DFT results

Q: What does r2SCAN with HSE06 band edges give for a Mn atom occupying a W lattice site (Mn_W) in monoclinic YWN3 (No. 11) (in equilibrium with the phases into which the crystal would decompose) (remark: further charges may be stable)?
A: The formation energy (E_F = E_g/2) is 3.85 eV.

Task: estimate the r2SCAN+rVV10 with HSE06 band edges result for interstitial Al in GaAl4Sb5 (Imm2) (in the growth that favours it most) (remark: further charges may be stable).
Answer: formation energy (E_F = E_g/2) 1.66 eV

Q: What does r2SCAN with HSE06 band edges give for a F atom occupying an O lattice site (F_O) in columbite-type zinc metavanadate (site 8d at 0.25 0.36 0.4, in the growth that favours it most) (remark: further charges may be stable)?
A: The formation energy (E_F = E_g/2) is -0.67 eV.

Q: What does r2SCAN with HSE06 band edges give for a W atom occupying a Nb lattice site (W_Nb) in hexagonal Sr4Nb2O9 (No. 176) (in the growth that favours it most)?
A: The formation energy (E_F = E_g/2) is -0.51 eV.

Task: estimate the r2SCAN with HSE06 band edges result for an Al atom occupying a Ge lattice site (Al_Ge) in triclinic Sr3Ge2B6O16 (No. 2) (in the growth that favours it most) (remark: further charges may be stable).
Answer: formation energy (E_F = E_g/2) -0.23 eV

Task: estimate the r2SCAN with HSE06 band edges result for Ni on Mg's site in Mg2Pt3O8 (C2/m) (in equilibrium with the phases into which the crystal would decompose) (remark: further charges may be stable).
Answer: formation energy (E_F = E_g/2) 0.32 eV

Task: estimate the r2SCAN with HSE06 band edges result for Bi on Sc's site in Bi3ScO6 (R-3) (site 3a at 0 0 0, in the growth that favours it most) (remark: further charges may be stable).
Answer: formation energy (E_F = E_g/2) 0.90 eV

Q: What does r2SCAN with HSE06 band edges give for an In self-interstitial (In_i) in monoclinic BaIn2O4 (No. 14) (in the growth that favours it most) (remark: further charges may be stable)?
A: The formation energy (E_F = E_g/2) is 0.40 eV.